Simulation summary

r2SCAN run on CdAg₂GeS₄ (I4̄2m) finished: bulk modulus = 62 GPa
r2SCAN+rVV10 run on Ta2IrS6 (C2/m) finished: bulk modulus = 46 GPa
r2SCAN run on Lu₃Gd₅O₁₂ (I2₁2₁2₁) finished: bulk modulus = 148 GPa
r2SCAN run on FeNb₃Ta₂ (Cmmm) finished: bulk modulus = 176 GPa
r2SCAN run on AgPt₂Ba₆ (R3) finished: bulk modulus = 17 GPa
r2SCAN run on AgRh₂Ba₆ (P3̄1m) finished: bulk modulus = 17 GPa
r2SCAN run on nickel beryllide (Pm3̄m) finished: bulk modulus = 199 GPa
r2SCAN run on Ag₅Pt₇ (Pmm2) finished: bulk modulus = 185 GPa
r2SCAN run on Y₅Si₂As₂ (Cmce) finished: bulk modulus = 77 GPa
r2SCAN+rVV10 run on C₈H₁₂Br₄ (P2₁/c) finished: bulk modulus = 13 GPa
r2SCAN run on LiNdTiO4 (P4/nmm) finished: bulk modulus = 135 GPa
r2SCAN run on Zn₈IrSc₃ (R3m) finished: bulk modulus = 106 GPa
r2SCAN run on Hf₄ScS₈ (R3̄m) finished: bulk modulus = 69 GPa
r2SCAN run on YHSe (P-6m2) finished: bulk modulus = 87 GPa
r2SCAN run on Ir₂RuMg (P4/mmm) finished: bulk modulus = 225 GPa
r2SCAN run on AlNi₄La₂Si₃ (P4̄m2) finished: bulk modulus = 125 GPa
r2SCAN run on Hf2NiGeSi (C2/m) finished: bulk modulus = 168 GPa
r2SCAN run on La2Ir2In (C2/c) finished: bulk modulus = 93 GPa
r2SCAN run on V₃CrS₆ (P1̄) finished: bulk modulus = 69 GPa
r2SCAN+rVV10 run on KGeTe₃ (P1̄) finished: bulk modulus = 18 GPa
r2SCAN run on VAlGe (P4/nmm) finished: bulk modulus = 131 GPa
r2SCAN run on cesium trifluoromethoxide (P2₁/c) finished: bulk modulus = 15 GPa
r2SCAN run on CuZnRhF6 (P42nm) finished: bulk modulus = 111 GPa
r2SCAN+rVV10 run on HgAg₂SiSe₃S (Cm) finished: bulk modulus = 46 GPa